DFT results

| compound | system | theory | remark | result |
|---|---|---|---|---|
| pair of neutral Ge and In atoms in vacuum | lowest electronic state found, spin-unrestricted | scalar-relativistic LDA | unlike r2SCAN's | net number of unpaired electrons at 0.35 Å 3; net number of unpaired electrons at 2 Å 1 |
| reaction Mo(CH3NCH2)(N(CH3)2)3* → Mo(N(CH3)2)3* + CH3NCH2* on Mo(321) | - | optB88-vdW//rev-vdW-DF2 | the same calculation in rev-vdW-DF2 missed its lab check | energy barrier for the surface reaction from the adsorbed initial state 0.46 eV |
| Co replacing Al at the Σ5 (310) symmetric tilt boundary about [001] in the θ phase CuAl2 | substituting for Al 2.2 Å from the boundary plane, one solute atom per 0.91 nm² | r2SCAN | not checked against measurements | energy of the segregated solute minus that of the solute on a substitutional site in bulk CuAl2 -0.13 eV |
| Hf(MeCp)2Me(OMe) adsorbed on bare Ru(0001) | coverage 0.63 per nm², intact | r2SCAN+rVV10 | partly dissociated, with a bond stretched by over 18%; at best metastable, as a reacted form is lower in r2SCAN+rVV10 | net Bader charge of the adsorbate -0.10 e; Φ(with adsorbate) − Φ(without adsorbate) -1.47 eV |